Compound	Space group	Functional	Lowest optical phonon at the zone centre (negative if imaginary) [cm⁻¹]
CaZrCSe	P3m1	PBE	103.1